{"compound": "ordered In0.5Al1.5O3", "space_group": "#146", "method": "DFT-PBE", "lattice parameter a [Å]": 5.005, "c-axis length [Å]": 13.46, "mass density [g/cm3]": 4.978, "⟨dNN⟩ [Å]": 1.911}
{"compound": "Fe2CoNi", "space_group": "#123", "method": "DFT-PBEsol", "lattice parameter a [Å]": 2.884, "c-axis length [Å]": 15.83, "mass density [g/cm3]": 8.673, "⟨dNN⟩ [Å]": 2.426, "shortest Fe–neighbor distance in the first coordination shell [Å]": 2.413, "longest Fe bond length in the first coordination shell [Å]": 2.884}
{"compound": "Tl3VSe4", "space_group": "I-43m", "method": "DFT-PBE", "lattice parameter a [Å]": 7.905, "mass density [g/cm3]": 6.587, "⟨dNN⟩ [Å]": 2.645}
{"compound": "SrFeGaO4", "space_group": "Pnma", "method": "PBE+U", "lattice parameter a [Å]": 9.541, "unit-cell parameter b [Å]": 3.096, "c-axis length [Å]": 11.00}
{"compound": "CuAu-ordered GaP0.5As0.5", "system": "-1.6% (001) biaxial strain", "method": "DFT-PBE", "lattice parameter a [Å]": 3.913, "c-axis length [Å]": 5.701, "mass density [g/cm3]": 4.668, "⟨dNN⟩ [Å]": 2.405, "shortest Ga–neighbor distance in the first coordination shell [Å]": 2.390, "longest Ga bond length in the first coordination shell [Å]": 2.452}
{"compound": "Y2ScAlO6", "space_group": "#225", "system": "at 20 GPa", "method": "DFT-PBE", "lattice parameter a [Å]": 7.481, "mass density [g/cm3]": 5.484, "⟨dNN⟩ [Å]": 1.979, "mean bond length between the Sc site and its 6 nearest neighbours [Å]": 1.947}
{"compound": "ordered HgSe0.8Te0.2", "space_group": "#119", "method": "DFT-r2SCAN", "lattice parameter a [Å]": 4.450, "c-axis length [Å]": 31.13, "mass density [g/cm3]": 7.792, "⟨dNN⟩ [Å]": 2.703}
{"compound": "CuS", "space_group": "P42/mmc", "system": "+0.5% uniaxial strain along [110]", "method": "DFT-PBE", "lattice parameter a [Å]": 3.502, "c-axis length [Å]": 5.997, "mass density [g/cm3]": 4.318, "⟨dNN⟩ [Å]": 2.305, "shortest Cu–neighbor distance in the first coordination shell [Å]": 2.305, "longest Cu bond length in the first coordination shell [Å]": 2.305, "expt.": "unstrained CuS (covellite, P63/mmc): density 4.7 g/cm³"}
{"compound": "CaMgTi2P4", "space_group": "P4/mmm", "method": "DFT-PBE", "lattice parameter a [Å]": 5.255, "c-axis length [Å]": 5.219, "mass density [g/cm3]": 3.272, "⟨dNN⟩ [Å]": 2.610}
{"compound": "ScVC2", "space_group": "#166", "system": "+1.2% (10-10) biaxial strain", "method": "DFT-PBE", "lattice parameter a [Å]": 3.061, "c-axis length [Å]": 15.60, "mass density [g/cm3]": 4.675, "⟨dNN⟩ [Å]": 2.149, "shortest V–neighbor distance in the first coordination shell [Å]": 2.104, "longest V bond length in the first coordination shell [Å]": 2.125}
{"compound": "GaAlO3", "space_group": "#148", "system": "uniaxial [0001] strain of +1.2%", "method": "DFT-PBE", "lattice parameter a [Å]": 4.923, "c-axis length [Å]": 13.57, "mass density [g/cm3]": 5.062, "⟨dNN⟩ [Å]": 1.903, "shortest Ga–neighbor distance in the first coordination shell [Å]": 1.938, "longest Ga bond length in the first coordination shell [Å]": 2.138}
{"compound": "ordered Hf0.25Ti0.75O2", "space_group": "#10", "system": "-1.5% (100) biaxial strain", "method": "DFT (LDA)", "lattice parameter a [Å]": 4.691, "unit-cell parameter b [Å]": 2.954, "c-axis length [Å]": 9.074, "mass density [g/cm3]": 5.944, "⟨dNN⟩ [Å]": 1.946, "shortest O–neighbor distance in the first coordination shell [Å]": 1.935}